Simulation summary

A tungsten interstitial defect in GaN (charge 0) was studied in r²SCAN (remark: such values missed their lab check, which had only other elements; metastable, as the same atoms form a lower defect), where its initial-state Ga 2p binding-energy shift from the perfect crystal (one atom 3.7 Å from the defect's centre) equals 0.16 eV.
Be on Ga's site next to Zr on Ga's site in β-Ga2O3 (C2/m) (charge 0, on the Ga site with 4 O at 1.84 to 1.87 Å and the Ga site with 6 O at 1.94 to 2.08 Å) was studied in r²SCAN (remark: such values missed their lab check, which had only other elements), where its initial-state Ga 2p binding-energy shift from the perfect crystal (one atom 4.7 Å from the defect's centre) equals -0.15 eV.
A complex of a gallium vacancy defect and tellurium incorporated on the arsenic sublattice in CuAu-I ordered InGaAs2 (In and Ga in alternate (001) planes (the real alloy is mostly random), charge -2) was studied in r²SCAN (remark: such values missed their lab check, which had only other elements; one k-point can split like atoms by about 0.3 eV), where its initial-state Ga 2p binding-energy shift from the perfect crystal (one atom 5.1 Å from the defect's centre) equals -0.62 eV.